First-principles data

Compound  Space group  Theory  Electron effective mass along b [m_e]  Electron effective mass along [001] [m_e]
Zr(O2)(SO4)  Pnma  r2SCAN meta-GGA  0.61  5.9